Simulation summary

DFT-PBE run on ordered CsGaTe1.5S0.5 [No. 1] finished: hole effective mass mh* harmonically averaged over directions = 1.325 m₀, alloy formation enthalpy from the C2/c parent compounds CsGaS2 and CsGaTe2 = 10.94 meV per atom
DFT (LDA) run on PtGe2 [No. 58] finished: DOS near EF (about ±0.2 eV) = 0.353 states/eV per atom